HfCu2In [Fm-3m], (110) surface, slab thickness = 8.9 Å by WC → work function 4.39 eV
ScHfZn2 [Fm-3m], (110) surface, slab thickness = 4.6 Å by DFT-LDA → work function 3.06 eV
MnCo2Ga8 [Cmmm], (110) surface, slab thickness = 12.8 Å by DFT (PBEsol) → work function 4.49 eV
Sc5SnTe5 [C2/m], (010) surface, slab thickness = 8.7 Å by DFT (r2SCAN) → work function 3.84 eV
Ag9Cu [C2/m], (100) surface, slab thickness = 9.9 Å by DFT (r2SCAN) (remark: doubtful) → work function 4.19 eV
Ba5Sr2 [R-3m], (11-20) surface, 10.2 Å film by hybrid DFT (HSE06) → work function 2.41 eV
CuHg2BS4 [I-4], (100) surface, slab thickness = 8.2 Å by DFT (PBEsol) (remark: doubtful: a missing or small moment may come from starting with too little spin, or none) → work function 5.22 eV
LaFe2PN [Cmcm], (100) surface, slab thickness = 7.5 Å by AM05 → work function 3.20 eV
Sc2ZrN3 [P-3m1], (11-20) surface, 9.5 Å film by DFT (r2SCAN) → work function 2.33 eV
PdAu2Sn4 [C2/m], (010) surface, 4.2 Å film by r²SCAN+SOC → work function 4.68 eV
AuCu3-type YbTl3, (111) surface, slab thickness = 8.2 Å by hybrid DFT (HSE06) → work function 3.55 eV
Zr2MoGe6 [C222], (001) surface, slab thickness = 13.7 Å by DFT (PBEsol) → work function 3.62 eV
Pt3Pd2, (110) film, about 8 Å thick ({100} on the underlying cubic axes), with Ni for the outermost Pd by DFT-LDA → work function 5.55 eV
Ca2Zn3Ge [Pmc21], (110) surface, slab thickness = 11.4 Å by HISS → work function 4.36 eV
YCo2Si2 [I4/mmm], (100) surface, slab thickness = 11.5 Å by DFT (r2SCAN) → work function 4.26 eV
Sc4Ni2ZnGa [R-3m], (10-10) surface, slab thickness = 6.6 Å by hybrid DFT (HSE06) → work function 3.31 eV
CrCo3, film, in (0001) orientation,, film thickness ~8 Å by DFT-LDA (remark: doubtful) → work function 5.44 eV
VCuAl [P4/nmm], (001) surface, 8.4 Å film by hybrid DFT (HSE06) (remark: doubtful) → work function 4.46 eV
Mg4VO5 [I4/m], (001) surface, slab thickness = 6.4 Å by DFT (PBEsol) (remark: not the ground state) → work function 2.22 eV
Sb4Se3Te3 [Immm], (001) surface, 10.8 Å film by BLYP (remark: doubtful) → work function 4.08 eV
BaPt2Ga2 [P4/nmm], (100) surface, 8.9 Å film by HISS → work function 3.37 eV
ScTi2Sb [Cmcm], (001) surface, 8.0 Å film by DFT (PBEsol) → work function 3.91 eV
Cu2SiTe3 [Imm2], (100) surface, 8.4 Å film by vdW-DF3-opt1 → work function 4.92 eV
Ir6Zn5Ge [Cmmm], (010) surface, 6.4 Å film by HSEsol → work function 5.04 eV